bare β-Si3N4(0001), Si atom (bonded to 3 H and Si; 2.1 Å above the adsorbate-free surface's top heavy atom) of intact adsorbed Si2H6, coverage 0.67 per nm²
functional: r2SCAN on r2SCAN+rVV10 geometries
remark: the surface is metastable, as it has a lower form; at best metastable, as a reacted form is lower
atoms-in-molecules (AIM) charge on Si in the ground state: 1.56 e
QTAIM charge of Si in the presence of the core hole, including the hole's charge: 0.87 e
adsorbate Bader electron gain in the core-hole state (overstates charge transfer): 0.26

bare monoclinic HfO2(-111), ordered monolayer of the phosphonic acid C7H9O3P (R-PO(OH)2 → RPO3H* + H*, R = benzyl, H* on a surface anion), 2.29 molecules per nm², 1 per cell
functional: optB88-vdW on rev-vdW-DF2 geometries
remark: not checked against measurements; protons moved, so the layer isn't quite the equation's product
per-molecule reaction energy ΔEr (from the uncoated surface and gaseous reactant, ΔEr < 0 favorable): -4.32 eV